Q: What does HSE06-D3(BJ)//r2SCAN+rVV10 give for the reaction H2(g) + Cl* → H* + HCl(g) (exchange with a surface group; the two bonds swap partners) at a surface Si atom on chlorine-covered silicon (111) surface (slab model with a 1.15 nm² lateral cell) (remark: not checked against measurements)?
A: The adsorption energy before reaction (negative if bound) is -0.04 eV, the reaction energy (from the separated reactants to the separated products) is 0.71 eV, the reaction energy (from the separated reactants to the adsorbed products, before desorption) is 0.52 eV and the desorption energy of the gaseous product is 0.19 eV.

Task: estimate the HSE06-D3(BJ)//r2SCAN+rVV10 result for the etch step (*O)2TiF2 + HCl(g) → (*O)TiClF2 + *OH (HCl breaking the Ti-O back bond; once the site has reacted with 1 HF; Ti in place of the reacting Si atom; the site also has a dative bond to *OH) on α-cristobalite SiO2(101) with 4.9 single silanols per nm² (1.63 nm² cell) (remark: not checked against measurements).
Answer: adsorption energy before reaction (negative if bound) -0.34 eV and reaction energy (from the separated reactants to the product) -0.04 eV